At the transition-state theory on r²SCAN+rVV10 (no better than guessing on published processes) level, the initial uptake of bis(ethylcyclopentadienyl)ruthenium after the inhibitor acetic acid (100 Pa; a layer with a one-molecule gap in each cell wherever it stays, which leaves SiOCH with none) on TiN(111), with a full layer of O in the places of the next N, and H on one O in three versus methylated amorphous SiO2 (a model of SiOCH), with 2.8 Si-CH3 and 1.4 OH per nm² (precursor partial pressure 10 Pa) (remark: this method missed its lab check on sticking probabilities; first steps on ideal surfaces, not a film's selectivity; one patch of a glass that a learned potential made; the slab may have a lower form; this approach missed its lab check on selectivity; uptake on SiOCH may be too high; uptake on oxidised TiN is rough) shows a log10 of the uptake rate on oxidised TiN over that on SiOCH (250 °C) of 4.3 and a log10 of the uptake rate on oxidised TiN over that on SiOCH (350 °C) of 2.8.